DFT results

1. bulk 2H-tungsten diselenide, interstitial Co diffusion, charge state 0, unpaired electrons: 1: RPA+ on r²SCAN's orbitals (remark: At the lowest form or the saddle a carrier is only weakly bound, and spreads over much of the supercell; this method missed its lab check) (0 0 1) in-plane migration barrier 0.94 eV
2. rhombohedral yttrium oxyfluoride, interstitial B diffusion, charge state +3: RPA+ on r²SCAN's orbitals (remark: In r2SCAN a form with the displaced host atom further from the guest, or the host further rearranged, lies up to 0.2 eV below the lowest compact form; In r2SCAN the search met a form with two or more host atoms on other elements' sites, 1.2 eV under the path's top; this method missed its lab check) (0 0 1) in-plane migration barrier 1.02 eV
3. rutile germanium dioxide (P4_2/mnm, no. 136), interstitial N diffusion, charge state -1: HSE06 3D migration energy barrier Em 2.31 eV
4. ordered ferroelectric Hf0.5Zr0.5O2, interstitial N diffusion, charge state +3: r2SCAN (remark: this method missed its lab check) energy barrier to migration along [1 -1 0] 0.94 eV
5. polar orthorhombic hafnium oxide, interstitial Al diffusion, charge state +1: HSE06 (remark: this method missed its lab check) energy barrier to migration along [0 0 1] 2.29 eV
6. corundum alumina (R-3c, no. 167), vacancy-mediated N diffusion on the O sublattice, charge state +1: r2SCAN 3D migration energy barrier Em 2.65 eV, maximum E_saddle among steps that move the dopant 1.74 eV
7. diamond-cubic carbon, interstitial Ge diffusion, charge state +2: CCSD(T) embedded in RPA+ energy barrier for migration in three dimensions 5.01 eV
8. Br2O3TeZn2 (Pccn, no. 56), Br vacancy migration, ion charge: -1, path: the easiest: HSE06 on a learned potential's paths migration energy ΔEm 0.68 eV